crystal; symmetry; functional; remark; formation energy [eV/atom]; measured
TiAgGe; I4/mmm; PET-OMat-S (machine-learned potential); -; -0.25; -
InGa3B2As6; P3m1; PET-OMAD-S (machine-learned potential); -; 0.03; -
PtNiGeSi; Pm; PET-OMat-S (machine-learned potential); -; -0.47; -
CuGa; Pm-3m; GGA-PBEsol; -; -0.01; -
RbTi2PCl6; P4/mmm; GGA-PBEsol; doubtful; -1.11; -
ordered Hf0.5Zr0.5Se2; P-4m2; GGA-PBE; -; -1.06; -
ordered Hf0.5Zr0.5C; R-3m; GGA-PBEsol; -; -0.97; -
CoFeCTe; Pmn21; GGA-PBEsol; -; 0.35; -
Ag6SnSb; Pmm2; PET-MAD-S 1.6 (machine-learned potential); -; 0.04; -
Sn4ZrGe5; R3m; MACE-MPA-0 (machine-learned potential); -; 0.14; -
Na2OsSe4; P-62m; AM05; doubtful: it includes the strain energy of another functional's geometry; -0.31; -
ordered Co2Ge0.5Si0.5; P-6m2; PET-OMat-S (machine-learned potential); -; -0.22; -
ordered Ta0.5Nb0.5C; P-6m2; PET-OMat-S (machine-learned potential); -; -0.18; -
NbWO5; I4mm; GGA-PBEsol; doubtful: it includes the strain energy of another functional's geometry; -2.25; -
Pb3CdS4; Pmmm; revPBE; -; -0.46; -
NbSiC2; P3m1; TPSS; doubtful: it includes the strain energy of another functional's geometry; -0.04; -
MgScSe2I; P2/m; GGA-PBEsol; -; -1.13; -
YSc2N3; P21/m; GGA-PBEsol; -; -1.95; -
Fe3N4; Fd-3m; r²SCAN; doubtful: it includes the strain energy of another functional's geometry; 0.16; -
galena (PbS); Fm-3m; GGA-PBE; -; -0.56; formation enthalpy -100 kJ/mol, or -0.518 eV/atom (298 K)
Re2O4Cl5; P1; r²SCAN+rVV10; -; -1.19; -
LaAuGa3; I-4m2; PET-MAD-S 1.6 (machine-learned potential); -; -0.71; -
Sr2SnS4; Ama2; GGA-PBEsol; doubtful: it includes the strain energy of another functional's geometry; -1.43; -
WVSSe3; P3m1; PBE+D3(BJ); -; -0.72; -
ScBr2; Fm-3m; rev-vdW-DF2; -; -1.47; -
AgGaSn; I4mm; GGA-PBEsol; -; 0.03; -
CuSnO3; C2/m; rSCAN; doubtful: it includes the strain energy of another functional's geometry; -1.30; -
HfTa2ZrSi4; Pmm2; GGA-PBE; -; -0.33; -
ordered CoSi0.25Ge0.75; Pm; r²SCAN; -; -0.15; -
Cd3CSe; Pmmm; RPBE; -; 0.44; -
Cu2Te; Imm2; r²SCAN; doubtful: it includes the strain energy of another functional's geometry; 0.08; Cu2Te (hexagonal, P6/mmm): formation enthalpy -41.8 kJ/mol (298 K)
Hf2Zr2TiO10; R-3m; AM05; doubtful: it includes the strain energy of another functional's geometry; -3.37; -